Calculations on C2 Si1 Sn1 (P-4m2) with r²SCAN yield a mixing energy relative to SiC and SnC in the F-43m structure of 116.3 meV atom⁻¹.